First-principles data

CdMn$_3$Te$_4$(10$\bar{1}$0) surface [#164], film thickness 11.0 Å
functional: DFT-PBE
remark: not the ground state
magnetic moment per atom: 1.58 μB/atom

WHfTi$_2$O$_8$ [#3]
functional: DFT-PBEsol
magnetic moment per atom: 0.12 μB/atom